{"formula": "amorphous In-Zn oxide (In:Zn = 1:5)", "case": "In atom (neighbours O at 2.18, 2.18, 2.19, 2.19, 2.21 and 2.27 Å; nearest metal Zn at 3.11 Å; 6.16 Å from the defect) at an O vacancy holding one H (charge 0; as H on metal; the missing O was bonded to 1 In and 3 Zn; nearest metals Zn at 1.9 Å, Zn at 2.2 Å, Zn at 2.2 Å, In at 2.7 Å and Zn at 3.1 Å)", "xc": "LAK on r²SCAN geometries", "remark": "not checked against measurements; a learned potential made the glass; it may ionize in a larger cell; the isotropic part lacks core polarization; this form is never the stable one in HSE06", "isotropic hyperfine interaction with the indium-115 nucleus [MHz]": 56.8, "weakest principal hyperfine coupling to the indium-115 nucleus [MHz]": 55.2, "principal value of A(¹¹⁵In) with the second-largest magnitude [MHz]": 55.4, "principal hyperfine parameter A_ii of ¹¹⁵In (largest in magnitude) [MHz]": 59.6}
{"formula": "amorphous In-Ga oxide (In:Ga = 1:5)", "case": "In atom (neighbours O at 2.07, 2.12, 2.13, 2.15 and 2.19 Å; nearest metal Ga at 3.05 Å; 4.55 Å from the defect) at an O vacancy (charge +1; the missing O was bonded to 3 Ga; nearest metals Ga at 1.9 Å, Ga at 2.0 Å, Ga at 2.4 Å, Ga at 2.9 Å and In at 3.7 Å)", "xc": "LAK on r²SCAN geometries", "remark": "not checked against measurements; a learned potential made the glass; the isotropic part lacks core polarization; this form is never the stable one in HSE06", "isotropic hyperfine interaction with the indium-115 nucleus [MHz]": 46.7, "weakest principal hyperfine coupling to the indium-115 nucleus [MHz]": 44.7, "principal value of A(¹¹⁵In) with the second-largest magnitude [MHz]": 44.9, "principal hyperfine parameter A_ii of ¹¹⁵In (largest in magnitude) [MHz]": 50.6}
{"formula": "amorphous InGaZnO4", "case": "In atom (neighbours O at 2.07, 2.16, 2.18, 2.19, 2.33 and 2.36 Å; nearest metal Ga at 3.15 Å; 3.94 Å from the defect) at an O vacancy with one H 2.5 Å away (charge 0; as H on metal; the missing O was bonded to 2 In and 2 Zn; the metals nearest to the vacant site are In at 2.3 Å, Zn at 2.4 Å, Zn at 2.4 Å, In at 2.8 Å and Zn at 2.9 Å)", "xc": "HSE06 on r²SCAN geometries", "remark": "not checked against measurements; a learned potential made the glass; it may ionize in a larger cell; this method's Ga and In couplings were 30 to 70% too small in two measured radicals; the isotropic part lacks core polarization; this form is never the stable one in HSE06", "isotropic hyperfine interaction with the indium-115 nucleus [MHz]": 209, "weakest principal hyperfine coupling to the indium-115 nucleus [MHz]": 208, "principal value of A(¹¹⁵In) with the second-largest magnitude [MHz]": 208, "principal hyperfine parameter A_ii of ¹¹⁵In (largest in magnitude) [MHz]": 212}
{"formula": "amorphous multicomponent oxide with In, Ga and Zn cations in a mole ratio of 2:3:1", "case": "In atom (neighbours O at 2.08, 2.11, 2.13, 2.25, 2.31 and 2.35 Å; nearest metal Ga at 3.00 Å; 6.2 Å from the defect) at an O vacancy holding one H (charge 0; as H on metal; the missing O was bonded to 1 In, 2 Ga and 1 Zn; nearest metals Ga at 1.8 Å, Ga at 2.2 Å, In at 2.4 Å, Zn at 2.9 Å and Ga at 3.6 Å)", "xc": "LAK on r²SCAN geometries", "remark": "not checked against measurements; a learned potential made the glass; it may ionize in a larger cell; the isotropic part lacks core polarization; this form is never the stable one in HSE06", "isotropic hyperfine interaction with the indium-115 nucleus [MHz]": 92.0, "weakest principal hyperfine coupling to the indium-115 nucleus [MHz]": 91.0, "principal value of A(¹¹⁵In) with the second-largest magnitude [MHz]": 91.0, "principal hyperfine parameter A_ii of ¹¹⁵In (largest in magnitude) [MHz]": 94.0}
{"formula": "a-In-Zn-O (cation ratio In:Zn = 2:1)", "case": "In atom (neighbours O at 2.08, 2.12, 2.12, 2.14, 2.21 and 2.54 Å; nearest metal Zn at 3.20 Å; 4.69 Å from the defect) at an O vacancy holding one H (charge 0; as H on metal; the missing O was bonded to 2 In and 1 Zn; nearest metals In at 2.1 Å, In at 2.2 Å, Zn at 2.8 Å, In at 3.5 Å and Zn at 3.7 Å)", "xc": "LAK on r²SCAN geometries", "remark": "not checked against measurements; a learned potential made the glass; it may ionize in a larger cell; the isotropic part lacks core polarization; this form is never the stable one in HSE06", "isotropic hyperfine interaction with the indium-115 nucleus [MHz]": 62.4, "weakest principal hyperfine coupling to the indium-115 nucleus [MHz]": 60.4, "principal value of A(¹¹⁵In) with the second-largest magnitude [MHz]": 60.8, "principal hyperfine parameter A_ii of ¹¹⁵In (largest in magnitude) [MHz]": 66.1}
{"formula": "amorphous In-Ga-Zn oxide (In:Ga:Zn = 1:4:1)", "case": "In atom (neighbours O at 2.11, 2.14, 2.19, 2.21, 2.33 and 2.45 Å; nearest metal Ga at 3.04 Å; 4.19 Å from the defect) at an O vacancy holding one H (charge 0; as H on metal; the missing O was bonded to 2 Ga and 1 Zn; nearest metals Ga at 1.8 Å, Ga at 1.9 Å, Zn at 2.1 Å, Zn at 3.5 Å and In at 3.7 Å)", "xc": "r²SCAN", "remark": "not checked against measurements; a learned potential made the glass; it may ionize in a larger cell; this method's Ga and In couplings were 30 to 70% too small in two measured radicals; the isotropic part lacks core polarization; this form is never the stable one in HSE06", "isotropic hyperfine interaction with the indium-115 nucleus [MHz]": 62.0, "weakest principal hyperfine coupling to the indium-115 nucleus [MHz]": 61.4, "principal value of A(¹¹⁵In) with the second-largest magnitude [MHz]": 61.5, "principal hyperfine parameter A_ii of ¹¹⁵In (largest in magnitude) [MHz]": 63.1}
{"formula": "a-In-Ga-O (cation ratio In:Ga = 1:1)", "case": "In atom (neighbours O at 2.05, 2.06 and 2.08 Å; nearest metal In at 3.19 Å; 1.56 Å from the defect) with the most spin in its sphere at an O vacancy with one H 3.4 Å away (charge 0; as H on metal; the missing O was bonded to 3 In and 1 Ga; the metals nearest to the vacant site are In at 1.6 Å, Ga at 2.2 Å, In at 2.3 Å, In at 3.3 Å and Ga at 3.6 Å)", "xc": "LAK on r²SCAN geometries", "remark": "not checked against measurements; a learned potential made the glass; the isotropic part lacks core polarization; this form is never the stable one in HSE06", "isotropic hyperfine interaction with the indium-115 nucleus [MHz]": 3383, "weakest principal hyperfine coupling to the indium-115 nucleus [MHz]": 3277, "principal value of A(¹¹⁵In) with the second-largest magnitude [MHz]": 3278, "principal hyperfine parameter A_ii of ¹¹⁵In (largest in magnitude) [MHz]": 3593}
{"formula": "amorphous multicomponent oxide with In, Ga and Zn cations in a mole ratio of 5:1:6", "case": "In atom (neighbours O at 2.00, 2.06, 2.08 and 2.09 Å; nearest metal Zn at 3.03 Å; 2.82 Å from the defect) at an O vacancy with one H 3.5 Å away (charge 0; as H on metal; the missing O was bonded to 3 In; the metals nearest to the vacant site are In at 2.0 Å, In at 2.3 Å, In at 2.5 Å, In at 2.8 Å and Zn at 3.4 Å)", "xc": "r²SCAN", "remark": "not checked against measurements; a learned potential made the glass; it may ionize in a larger cell; this method's Ga and In couplings were 30 to 70% too small in two measured radicals; the isotropic part lacks core polarization; this form is never the stable one in HSE06", "isotropic hyperfine interaction with the indium-115 nucleus [MHz]": 54.5, "weakest principal hyperfine coupling to the indium-115 nucleus [MHz]": 50.6, "principal value of A(¹¹⁵In) with the second-largest magnitude [MHz]": 51.7, "principal hyperfine parameter A_ii of ¹¹⁵In (largest in magnitude) [MHz]": 61.2}
{"formula": "amorphous In-Ga-Zn oxide (In:Ga:Zn = 2:1:1)", "case": "In atom (neighbours O at 2.03, 2.13, 2.14, 2.17 and 2.23 Å; nearest metal Ga at 3.10 Å; 4.31 Å from the defect) at an O vacancy with one H 3.2 Å away (charge 0; as H on metal; the missing O was bonded to 2 Ga and 1 Zn; the metals nearest to the vacant site are Ga at 1.8 Å, In at 1.9 Å, Zn at 1.9 Å, Ga at 3.2 Å and Ga at 3.3 Å)", "xc": "HSE06 on r²SCAN geometries", "remark": "not checked against measurements; a learned potential made the glass; this method's Ga and In couplings were 30 to 70% too small in two measured radicals; the isotropic part lacks core polarization; this form is never the stable one in HSE06", "isotropic hyperfine interaction with the indium-115 nucleus [MHz]": 53.8, "weakest principal hyperfine coupling to the indium-115 nucleus [MHz]": 52.3, "principal value of A(¹¹⁵In) with the second-largest magnitude [MHz]": 52.7, "principal hyperfine parameter A_ii of ¹¹⁵In (largest in magnitude) [MHz]": 56.4}
{"formula": "a-In-Ga-O (cation ratio In:Ga = 1:2)", "case": "In atom (neighbours O at 2.07, 2.07, 2.11, 2.12 and 2.42 Å; nearest metal Ga at 3.16 Å; 4.35 Å from the defect) at an O vacancy with one H 2.4 Å away (charge 0; as H on metal; the missing O was bonded to 2 In and 1 Ga; the metals nearest to the vacant site are Ga at 1.7 Å, In at 2.0 Å, In at 2.6 Å, In at 3.1 Å and Ga at 3.5 Å)", "xc": "HSE06 on r²SCAN geometries", "remark": "not checked against measurements; a learned potential made the glass; this method's Ga and In couplings were 30 to 70% too small in two measured radicals; the isotropic part lacks core polarization; this form is never the stable one in HSE06", "isotropic hyperfine interaction with the indium-115 nucleus [MHz]": 79.7, "weakest principal hyperfine coupling to the indium-115 nucleus [MHz]": 77.8, "principal value of A(¹¹⁵In) with the second-largest magnitude [MHz]": 78.1, "principal hyperfine parameter A_ii of ¹¹⁵In (largest in magnitude) [MHz]": 83.3}
{"formula": "amorphous multicomponent oxide with In, Ga and Zn cations in a mole ratio of 4:2:3", "case": "In atom (neighbours O at 2.07, 2.12, 2.19, 2.26 and 2.37 Å; H at 2.06 Å; nearest metal Ga at 3.16 Å; 2.06 Å from the defect) at an O vacancy with one H 2.8 Å away (charge 0; as H on metal; the missing O was bonded to 2 In and 1 Ga; the metals nearest to the vacant site are Ga at 1.8 Å, Ga at 2.3 Å, In at 2.4 Å, Zn at 2.5 Å and In at 2.9 Å)", "xc": "LAK on r²SCAN geometries", "remark": "not checked against measurements; a learned potential made the glass; it may ionize in a larger cell; the isotropic part lacks core polarization; this form is never the stable one in HSE06", "isotropic hyperfine interaction with the indium-115 nucleus [MHz]": 110, "weakest principal hyperfine coupling to the indium-115 nucleus [MHz]": 99.0, "principal value of A(¹¹⁵In) with the second-largest magnitude [MHz]": 101, "principal hyperfine parameter A_ii of ¹¹⁵In (largest in magnitude) [MHz]": 131}
{"formula": "amorphous In-Ga-Zn oxide (In:Ga:Zn = 2:1:2)", "case": "In atom (neighbours O at 2.02, 2.08, 2.08 and 2.09 Å; nearest metal Ga at 3.17 Å; 6.15 Å from the defect) at an O vacancy holding one H (charge 0; as H on metal; the missing O was bonded to 2 In and 1 Ga; nearest metals Ga at 1.6 Å, In at 1.7 Å, Ga at 3.3 Å, In at 3.4 Å and Zn at 3.5 Å)", "xc": "LAK on r²SCAN geometries", "remark": "not checked against measurements; a learned potential made the glass; it may ionize in a larger cell; the isotropic part lacks core polarization; this form is never the stable one in HSE06", "isotropic hyperfine interaction with the indium-115 nucleus [MHz]": 26.7, "weakest principal hyperfine coupling to the indium-115 nucleus [MHz]": 25.9, "principal value of A(¹¹⁵In) with the second-largest magnitude [MHz]": 25.9, "principal hyperfine parameter A_ii of ¹¹⁵In (largest in magnitude) [MHz]": 28.2}
{"formula": "amorphous multicomponent oxide with In, Ga and Zn cations in a mole ratio of 10:1:1", "case": "In atom (neighbours O at 2.10, 2.17, 2.24 and 2.35 Å; nearest metal In at 3.16 Å; 2.08 Å from the defect) with the most spin in its sphere at an O vacancy holding one H (charge 0; as H on metal; the missing O was bonded to 2 In and 1 Ga; nearest metals In at 2.1 Å, Ga at 2.2 Å, In at 2.4 Å, Zn at 3.8 Å and In at 3.9 Å)", "xc": "HSE06 on r²SCAN geometries", "remark": "not checked against measurements; a learned potential made the glass; it may ionize in a larger cell; this method's Ga and In couplings were 30 to 70% too small in two measured radicals; the isotropic part lacks core polarization; this form is never the stable one in HSE06", "isotropic hyperfine interaction with the indium-115 nucleus [MHz]": 5310, "weakest principal hyperfine coupling to the indium-115 nucleus [MHz]": 5222, "principal value of A(¹¹⁵In) with the second-largest magnitude [MHz]": 5225, "principal hyperfine parameter A_ii of ¹¹⁵In (largest in magnitude) [MHz]": 5482}
{"formula": "amorphous multicomponent oxide with In, Ga and Zn cations in a mole ratio of 1:3:6", "case": "In atom (neighbours O at 2.05, 2.07, 2.16 and 2.18 Å; nearest metal Zn at 3.04 Å; 3.99 Å from the defect) at an O vacancy holding one H (charge 0; as H on metal; the missing O was bonded to 2 Ga and 2 Zn; nearest metals Ga at 1.8 Å, Ga at 2.1 Å, Zn at 2.5 Å, Zn at 2.9 Å and Zn at 2.9 Å)", "xc": "HSE06 on r²SCAN geometries", "remark": "not checked against measurements; a learned potential made the glass; this method's Ga and In couplings were 30 to 70% too small in two measured radicals; the isotropic part lacks core polarization; this form is never the stable one in HSE06", "isotropic hyperfine interaction with the indium-115 nucleus [MHz]": 490, "weakest principal hyperfine coupling to the indium-115 nucleus [MHz]": 455, "principal value of A(¹¹⁵In) with the second-largest magnitude [MHz]": 462, "principal hyperfine parameter A_ii of ¹¹⁵In (largest in magnitude) [MHz]": 552}